Computed values

1. Ti2MoAu [Fm-3m]: BEEF-vdW formation energy -0.22 eV per atom
2. TiSTe [#186]: rVV10 formation energy -1.07 eV per atom
3. Ba2MgP2 [Cmc21]: PET-MAD-S 1.6+D3(BJ) (machine-learned potential) formation energy -1.23 eV per atom
4. CaZn3SeTeS2 [#25]: HSE formation energy -1.07 eV per atom
5. Mo2WAl9 [#69]: r²SCAN formation energy -0.25 eV per atom
6. HfZrCO [#160]: SevenNet-0 (machine-learned potential) formation energy -1.72 eV per atom
7. Sb4O2S2TeSe [#8]: BEEF-vdW formation energy -0.62 eV per atom
8. Sc2PdCu [#123]: r²SCAN+rVV10 formation energy -0.60 eV per atom
9. W2MoB2 [#127]: SevenNet-0 (machine-learned potential) formation energy -0.43 eV per atom
10. K4GaB3C4 [Imm2]: GGA-PBEsol formation energy 0.38 eV per atom
11. Cd4Mg2STe5 [#156]: HSE formation energy -0.76 eV per atom
12. B3GaP4 [#156]: HSE formation energy -0.27 eV per atom
13. Cd2MnO3 [P63mc]: r²SCAN (remark: not the ground state) formation energy -1.39 eV per atom
14. BAl2PAs2 [I-4m2]: r²SCAN+D3(BJ) formation energy -0.31 eV per atom
15. YIrInGa4 [#123]: LDA (remark: doubtful: it includes the strain energy of another functional's geometry) formation energy -0.56 eV per atom
16. Al5P3Se3 [#25]: LDA formation energy -0.70 eV per atom